Calculated properties

crystal & space group & system & theory & remark & result \\
\hline
Nb2NiGe2 & C2/m & (001) surface, 8.2 Å film & r2SCAN & - & mean distance to the closest neighbouring atom 2.466 Å; film thickness measured between the outermost atomic centers 6.771 Å; closest atom–atom distance 2.297 Å \\
Al$_2$Mo$_2$Ti & - & thin film exposing the (100) face, approximately 10 Å thick, indexed in the ordered unit cell, with Ge on the outermost Al sites & r2SCAN & - & density of states within about 0.2 eV of the Fermi energy 0.671 states/eV per atom \\
Mo$_2$S$_2$SeTe & Pm, no. 6 & - & r2SCAN & - & harmonic mean of the directional hole effective masses 1.065 m₀ \\
Ni$_3$V & Pmmn, no. 59 & (100) slab, 4.0 Å thick film & r2SCAN+rVV10 & - & vacuum work function 5.2 eV \\
paramelaconite (Cu$_4$O$_3$) & - & Be-for-Cu substitution (4-fold site), doped with 12.5% beryllium & r2SCAN & - & density of states within about 0.4 eV of the Fermi energy 0.158 states/eV per atom; DOS spin polarization near E$_F$ -30.42 %; net spin magnetic moment per cell 2.94 μ_B; maximum spin magnetic moment on a single atom 0.614 μ_B \\
Pd$_2$Ca$_3$ & P4/mbm, no. 127 & neutral B at an interstitial site, supercell of 30 atoms, under calcium-rich conditions & r2SCAN+SOC & doubtful: it includes the strain energy of another functional's geometry & E$_f$ 1.2 eV \\
beta-GaNaO$_2$ & - & (010) slab, 3.6 Å thick film & HSE03 & - & calculated E$_{gap}$ 3.5 eV \\
PdPtTe$_4$ & C2/m, no. 12 & - & PBEsol & - & E$_{form}$ -0.4 eV/atom \\
AgAu$_2$ & I4/mmm, no. 139 & (001) slab, 18.4 Å thick film & PBEsol & - & vacuum work function 5.1 eV \\
Al$_4$PtCo$_2$ & C2/m, no. 12 & - & r2SCAN & - & cell volume per atom 13 Å3/atom \\
Ag2PdF4 & - & (010) film, about 9 Å thick (on the ordered crystal's own axes), with Cl for the outermost F & BLYP & - & EA 4.5 eV \\
TaCoNi2 & I-4m2 & (100) surface, 5.4 Å film & r2SCAN & - & vacuum work function 4.5 eV \\